When Cs3PrNd2Te6 (C2/m) is calculated with HSE06 (remark: 4f levels left out), the calculated band gap is 1.89 eV. We ran HSE06 on CsCdAmTe3 (Cmcm) and found that its calculated band gap is 0.34 eV. We ran HSE06 on RbKSeS (P3m1) and found that its calculated band gap is 2.03 eV. We ran HSE06 on C6H13Cl2NO (P-1) and found that its calculated band gap is 6.40 eV. When Pd7S4 (P21212) is calculated with HSE06, the calculated band gap is 0.00 eV. We ran r2SCAN+rVV10 on La6P2SeS3 (C2/m) and found that its calculated band gap is 0.00 eV. When C24H38N2O4 (P-1) is calculated with HSE06, the calculated band gap is 3.87 eV. When In2GePo (I-42d) is calculated with HSE06, the calculated band gap is 0.00 eV. We ran r²SCAN on Sc2AuIn (Fm-3m) and found that its calculated band gap is 0.00 eV. When Y5Ni3 (P63/mcm) is calculated with r²SCAN, the calculated band gap is 0.00 eV. We ran HSE06 on C12H4Cl4S4 (P21/c) and found that its calculated band gap is 3.16 eV. We ran HSE06 on EuAl2CmO6 (Imm2) and found that its calculated band gap is 1.95 eV. We ran HSE06 on InCr3Se3 (P63/m) and found that its calculated band gap is 1.35 eV. When CdAl2I8 (C2/m) is calculated with r2SCAN+rVV10, the calculated band gap is 2.69 eV. When Ba2PdNpS6 (C2/m) is calculated with HSE06, the calculated band gap is 1.18 eV. When Tl6UO6 (R-3) is calculated with HSE06, the calculated band gap is 2.70 eV.